Simulation summary

compound & symmetry & case & functional & remark & result \\
\hline
α-cristobalite SiO2(101) with 4.9 single silanols per nm² & - & etch step (*NH)(*O)2SiF + HF(g) + NH3(g) → (*O)2SiF2···*NH2 + NH3(g) (HF adding across the Si-N back bond, with NH3 as the proton's relay; NH in place of one of the site's O neighbours), 1.63 nm² cell & r2SCAN+rVV10 & this method missed its lab check on barriers; a higher saddle may lie on the way; the saddle covers only a later part of the step; the saddle covers only part of the step & reverse barrier (from an intermediate) 0.18 eV \\
NiAl(100) slab with one Zn atom substituted at the Ni site 4.3 Å below its Al-terminated surface & - & - & BEEF-vdW on rescaled rev-vdW-DF2 geometries & the same calculation in rev-vdW-DF2 missed its lab check on pure metals; the clean slab may be magnetic & substitution energy (Zn taken from solid Zn, Ni returned to ferromagnetic solid Ni) 1.61 eV \\
RhH(CO)$_4$(ads) → Rh(CO)$_4$(ads) + H(ads) on Rh(111) at a CO precoverage of 6.0 nm⁻² & - & periodic surface cell of 1.01 square nanometres & harmonic transition-state theory on optB88-vdW//rev-vdW-DF2 & the same calculation in rev-vdW-DF2 missed its lab check on clean surfaces' barriers; a ligand is bound by another atom than usual; an adsorbed state may be short-lived; it may split as it lands; the layer rearranges into a higher form than its reference, and a lower one may exist & log10 of the forward rate constant in s⁻¹ (200 °C) 10.9; log10 of the forward rate constant in s⁻¹ (300 °C) 11.3; log10 of the forward rate constant in s⁻¹ (400 °C) 11.6 \\
vitreous SnO$_2$ & - & reaction Sn-O + H2O → Sn-OH + H-O of one molecule with one Sn-O bond, breaking one 1.93 Å bond, chosen for its low saddle-point energy, between an attacked Sn with 5 O ligands and a leaving O linking 2 Sn at an angle of 128° & r2SCAN+rVV10 & this method missed its lab check on reaction energies; a learned potential made the glass; other bonds change too; the search is unsure in glasses with a metal; the attacked bond doesn't fully break & reaction energy (from the free gas and the empty glass, negative if favourable) -1.53 eV \\
germanium (100)-(2×1) with a single hydrogen on each dimer atom, after adsorbing 1.6 HCl per square nanometre & - & in-plane supercell area: 1.28 nm2 & r2SCAN+rVV10 & a rebuilt layer, which a real surface needn't reach; from a provisional projection & mean ICOHP of the intact back bonds to Ge before the modification (surface Ge bonded to 1 Cl of the added atoms) -5.08 eV; mean ICOHP of the intact back bonds to Ge after the modification (surface Ge bonded to 1 Cl of the added atoms) -5.02 eV \\
amorphous multicomponent oxide with In, Ga and Zn cations in a mole ratio of 10:1:1 & - & O atom (bonded to 4 In; 2.97 Å from the defect) at an O vacancy (charge 0; the missing O was bonded to 3 In; nearest metals In at 2.1 Å, In at 2.2 Å, In at 2.8 Å, In at 3.6 Å and In at 3.6 Å) & HSE06 on r2SCAN geometries & such values missed their lab check; a learned potential made the glass; it may ionize in a larger cell; includes a lasting rearrangement of the glass & quadrupole coupling C_Q of ¹⁷O -2.28 MHz \\
reaction H2* → 2 H* on Al-terminated Al3Ta(110) precovered with 21.5 H per nm² & - & periodic surface cell of 1.4 square nanometres & RPBE//rev-vdW-DF2 & the layer rearranges into a higher form than its reference, and a lower one may exist; the barrier may be too high, as the path starts above the reactants' lowest state; the layer is metastable; the products may have a lower form, or attract & reverse activation barrier from the separately adsorbed products 0.70 eV \\
Cu & Fm-3m & free-standing 1.14 nm thick (110) film, 9 atomic layers, with 5.5 Cl atoms/nm² adsorbed in an ordered layer on the top face & RPBE on rescaled r2SCAN geometries & not checked against measurements & adsorption energy per Cl atom (against ½ Cl2, negative if bound, without zero-point energy) -1.86 eV \\
the reaction SiH3CH3* → SiH2CH3* + H* on Si-terminated IrSi(011) (axes b < a < c) precovered with 5.1 F per nm² & - & 1.57 nm² cell & optB88-vdW//rev-vdW-DF2 & the same calculation in rev-vdW-DF2 missed its lab check on clean surfaces' barriers; any barrier to entering the layer is left out & energy of the transition state relative to the gas-phase reactant -0.67 eV \\
GaP & F-43m & interstitial Zn at the Ga core of the Lomer edge dislocation, Burgers vector 1/2⟨110⟩, line along ⟨110⟩, glide plane (001), core structure: 5/7 ring, one defect per 15.4 Å of line & HSE06 on r2SCAN geometries & the same calculation in r2SCAN missed its lab check in Si; may be much too strong, as the cell's other dislocations add to the shear; the crystal between the cell's cores is strongly sheared & binding energy to the dislocation (positive if they attract, Fermi level 0.5 eV above the valence band) 1.77 eV; binding energy to the dislocation (positive if they attract, Fermi level 1.59 eV above the valence band) 2.17 eV \\
tetragonal TaTiN$_2$ & I4$_1$/amd, #141 & Cr interstitial, chemically ordered alloy & optB86b-vdW on r2SCAN geometries & not checked against measurements & solution energy (against bulk Cr) 6.21 eV \\
sinoite (disilicon dinitride oxide) & - & defect pair of a substitutional P impurity at the Si site and a substitutional P impurity at the Si site, charge -1, spin 1/2, about C1 symmetry, nucleus: Si with 1 O at 1.62 Å and 3 N at 1.71 to 1.74 Å, 2.63 Å from the atom with the most spin & HSE06 & this charge is never the stable one; the isotropic part lacks core polarization & isotropic ²⁹Si hyperfine coupling a -9.66 MHz; axial ²⁹Si hyperfine coupling b (A∥ = a + 2b) -1.23 MHz \\